Compound & Symmetry & System & Method & Remark & Result \\
\hline
CuBSSe & Cc, #9 & (010) surface, 10.8 Å thick layer & PBEsol+D3(BJ) & - & EA 3.95 eV \\
Pd2Ag7 intermetallic & P-31m, #162 & gold-on-silver substitution (Au_Ag) (next to 10 Ag and 2 Pd), 1 out of 21 & r²SCAN+D3(BJ)-ATM+SOC & doubtful & mean density of states in a window of roughly ±0.4 eV centred on EF 0.335 states/eV per atom \\